Formula; Space group; Case; Method; Remark; Result; experimental value
orthorhombic TeO₂; Ima2; -; PBEsol; -; formation energy per atom -1.02 eV/atom; TeO2 (P41212): formation enthalpy = -77.69 kcal/mol (298 K)
Ti3Cr2Si3; P63/mcm; Hf substituting for Ti, 1 in 12; r2SCAN; -; near-Fermi-level density of states (DOS, window half-width ≈ 0.4 eV) 0.685 states/eV per atom; -
IrCu2Al4; Cmmm; neutral Ir vacancy, 28-atom cell, from the pure elements; PET-OMat-S (machine-learned potential); -; formation energy 3.15 eV; -
RuPt12Pd3; P4/mmm; Ni substituting for Pt (site 4 of 5), 1 in 24; r2SCAN; -; "lattice constant a 3.905 Å; cell length c 15.72 Å; mean distance between the dopant and its 12 nearest neighbours 2.731 Å; change in average atomic volume -0.631 %"; -
trigonal Al₃GaPAs₃; P3m1; neutral arsenic vacancy (V_As) (next to 3 Al and 1 Ga), 32-atom cell, μ_i = μ_i(pure element); PBEsol+D3; doubtful: it includes the strain energy of another functional's geometry; formation energy 3.75 eV; -
trigonal Sn₄CuAuNi₂; P3̄m1; -; MACE-MPA-0 (machine-learned potential); -; softest optical mode frequency at q = 0 (negative if unstable) 57.95 1/cm; -
cubic BiAg₄Sb; F4̄3m; neutral nitrogen interstitial defect (Nᵢ), supercell size: 24 atoms; r2SCAN; -; largest atomic shift in the host crystal 0.730 Å; -
monoclinic TaBiO₄(010); Cm; 3.9 Å thick; PET-OMAD-S (machine-learned potential); -; surface energy σ 0.54 J m⁻²; -
Mn2Ni3Ge; R-3m; Al substituting for Ge, 1 in 4; HSE06; -; "near-Fermi-level density of states (DOS, window half-width ≈ 0.4 eV) 0.349 states/eV per atom; spin polarization near the Fermi level -23.07 %; total magnetic moment per cell 39.63 Bohr magnetons; largest on-site spin moment 4.345 Bohr magnetons"; -
trigonal RhKRb₂Cl₆(112̄0); P3̄m1; 10.5 Å thick; r²SCAN+rVV10+SOC; -; E_vac − E_CBM 4.27 eV; -
tetragonal Cu₄YP₂(001); P4₂/mnm; 3.7 Å thick; HISS; -; near-Fermi-level density of states (DOS, window half-width ≈ 0.2 eV) 0.393 states/eV per atom; -
monoclinic AlGa₂In₂P₄Sb; Pm; -; HSE06; -; theoretical bandgap energy 0.19 eV; -
Ti3InO; Cmcm; neutral In vacancy, 30-atom cell; r2SCAN; -; "mean outward NN displacement Δr around the defect -0.057 Å; largest atomic shift in the host crystal 0.221 Å"; -
β-NiUO₄; -; -; r2SCAN; -; "theoretical width of the largest electronic gap close to E_F 1.403 eV; theoretical E_LUMO − E_HOMO 1.403 eV"; -
Ti4ZnGeC2; P-6m2; (11-20) surface, 7.6 Å film; PET-MAD-S 1.6 (machine-learned potential); -; surface energy σ 2.43 J m⁻²; -
Ti2CrIr2CoGa2; P-4m2; -; PBEsol+DMFT; -; "largest local d moment surviving at long times in the paramagnet 2.198 Bohr magnetons; largest instantaneous d-shell magnetic moment 2.809 Bohr magnetons"; -